Q: What does ωB97M-V//ωB97X-D3(BJ) give for the gas-phase dissociation Si(O)MeF⁺ → Si(O)Me⁺ + F (remark: not checked against measurements)?
A: The ΔE$_{diss}$(0 K) is 4.12 eV.

Q: What does ωB97M-V//ωB97X-D3(BJ) give for the gas-phase dissociation Mg(vinyl)Cl⁺ → MgCl⁺ + C2H3 (remark: not checked against measurements)?
A: The ΔE$_{diss}$(0 K) is 1.75 eV.

Task: estimate the ωB97M-V//ωB97X-D3(BJ) result for the gas-phase fragmentation of PHCl⁺ to Cl⁺ and neutral PH (remark: not checked against measurements).
Answer: ΔE$_{diss}$(0 K) 7.44 eV

Task: estimate the ωB97M-V//ωB97X-D3(BJ) result for the gas-phase dissociation CF3CH2OH⁻ (in loosely held pieces) → CF2CH2OH⁻ + F (parent molecule: 2,2,2-trifluoroethanol) (remark: not checked against measurements; the ion is at best metastable).
Answer: ΔE$_{diss}$(0 K) 3.90 eV